DFT results

1. C10H8Cl2O3 [Cc]: r2SCAN + SOC VB spin splitting 0.00 meV, spin splitting ΔCB 0.00 meV
2. Ca8AsP3Br4 [R-3m]: r2SCAN + SOC VB spin splitting 0.00 meV, linear-in-k valence-band spin-splitting parameter 0.00 eV Å, spin splitting ΔCB 0.00 meV, coefficient α of the linear-in-k spin splitting in the conduction band 0.00 eV Å
3. Ga2SeS2 [Imm2]: r2SCAN + SOC VB spin splitting 0.00 meV, spin splitting ΔCB 0.00 meV, coefficient α of the linear-in-k spin splitting in the conduction band 0.17 eV Å
4. Ca10AlTi8TaSi10O50 [P-1]: r2SCAN + SOC VB spin splitting 0.00 meV, linear-in-k valence-band spin-splitting parameter 0.00 eV Å, spin splitting ΔCB 0.00 meV, coefficient α of the linear-in-k spin splitting in the conduction band 0.00 eV Å
5. barium strontium titanium sulfide (BaSrTiS4) [P2_1/m]: r2SCAN + SOC VB spin splitting 0.00 meV, linear-in-k valence-band spin-splitting parameter 0.00 eV Å, spin splitting ΔCB 0.00 meV, coefficient α of the linear-in-k spin splitting in the conduction band 0.00 eV Å
6. silver selenite (Ag2SeO3) [P2_1/c]: r2SCAN + SOC VB spin splitting 0.00 meV, linear-in-k valence-band spin-splitting parameter 0.00 eV Å, spin splitting ΔCB 0.00 meV, coefficient α of the linear-in-k spin splitting in the conduction band 0.00 eV Å
7. rubidium silver zinc bromide (RbAg2Zn2Br7) [R32]: r2SCAN + SOC VB spin splitting 0.00 meV, spin splitting ΔCB 0.00 meV
8. Rb2(C6HO4Cl2)2(C6H2O4Cl2)·6H2O [P-1]: r2SCAN + SOC VB spin splitting 0.00 meV, linear-in-k valence-band spin-splitting parameter 0.00 eV Å, spin splitting ΔCB 0.00 meV, coefficient α of the linear-in-k spin splitting in the conduction band 0.00 eV Å
9. barium titanium niobium oxide (Ba3TiNb4O15) [Pc]: r2SCAN + SOC VB spin splitting 0.00 meV, spin splitting ΔCB 0.00 meV, coefficient α of the linear-in-k spin splitting in the conduction band 0.05 eV Å
10. cesium tetrabromothallate(III) (CsTlBr4) [P2_12_12_1]: r2SCAN + SOC VB spin splitting 13 meV, linear-in-k valence-band spin-splitting parameter 0.11 eV Å, spin splitting ΔCB 0.00 meV
11. gamma-calcium metaphosphate: r2SCAN + SOC VB spin splitting 0.00 meV, spin splitting ΔCB 0.00 meV
12. Ca3MgNb2O9 [P21/c]: r2SCAN + SOC VB spin splitting 0.00 meV, linear-in-k valence-band spin-splitting parameter 0.00 eV Å, spin splitting ΔCB 0.00 meV, coefficient α of the linear-in-k spin splitting in the conduction band 0.00 eV Å
13. Ba2NF [R3m]: r2SCAN + SOC VB spin splitting 18 meV, spin splitting ΔCB 0.00 meV, coefficient α of the linear-in-k spin splitting in the conduction band 0.06 eV Å
14. KLa2TaO6 [C2/m]: r2SCAN + SOC VB spin splitting 0.00 meV, linear-in-k valence-band spin-splitting parameter 0.00 eV Å, spin splitting ΔCB 0.00 meV, coefficient α of the linear-in-k spin splitting in the conduction band 0.00 eV Å
15. silver bismuth oxide (Ag4Bi2O5) [Pnna]: r2SCAN + SOC VB spin splitting 0.00 meV, linear-in-k valence-band spin-splitting parameter 0.00 eV Å, spin splitting ΔCB 0.00 meV, coefficient α of the linear-in-k spin splitting in the conduction band 0.00 eV Å
16. HfTi2S6 [P-31m]: r2SCAN + SOC VB spin splitting 0.00 meV, linear-in-k valence-band spin-splitting parameter 0.00 eV Å, spin splitting ΔCB 0.00 meV, coefficient α of the linear-in-k spin splitting in the conduction band 0.00 eV Å
17. calcium hafnium oxide (CaHf7O15) [P-1]: r2SCAN + SOC VB spin splitting 0.00 meV, linear-in-k valence-band spin-splitting parameter 0.00 eV Å, spin splitting ΔCB 0.00 meV, coefficient α of the linear-in-k spin splitting in the conduction band 0.00 eV Å
18. potassium thallium niobium oxide (KTl2NbO4) [Pmn2_1]: r2SCAN + SOC VB spin splitting 0.00 meV, spin splitting ΔCB 0.00 meV
19. C6H16Cl2GeN8 [C2/c]: r2SCAN + SOC VB spin splitting 0.00 meV, linear-in-k valence-band spin-splitting parameter 0.00 eV Å, spin splitting ΔCB 0.00 meV, coefficient α of the linear-in-k spin splitting in the conduction band 0.00 eV Å
20. MgAl2O4 [Cmcm]: r2SCAN + SOC VB spin splitting 0.00 meV, linear-in-k valence-band spin-splitting parameter 0.00 eV Å, spin splitting ΔCB 0.00 meV, coefficient α of the linear-in-k spin splitting in the conduction band 0.00 eV Å
21. CaNbO3 [P-1]: r2SCAN + SOC VB spin splitting 0.00 meV, linear-in-k valence-band spin-splitting parameter 0.00 eV Å, spin splitting ΔCB 0.00 meV, coefficient α of the linear-in-k spin splitting in the conduction band 0.00 eV Å
22. sodium lithium mercury bromide (NaLiHgBr4) [Imma]: r2SCAN + SOC VB spin splitting 0.00 meV, linear-in-k valence-band spin-splitting parameter 0.00 eV Å, spin splitting ΔCB 0.00 meV, coefficient α of the linear-in-k spin splitting in the conduction band 0.00 eV Å
23. AcPaSi2O8 [I-4m2]: r2SCAN + SOC VB spin splitting 0.00 meV, spin splitting ΔCB 38 meV
24. potassium nickel antimonide (K2NiSb2) [Cmcm]: r2SCAN + SOC VB spin splitting 0.00 meV, linear-in-k valence-band spin-splitting parameter 0.00 eV Å, spin splitting ΔCB 0.00 meV, coefficient α of the linear-in-k spin splitting in the conduction band 0.00 eV Å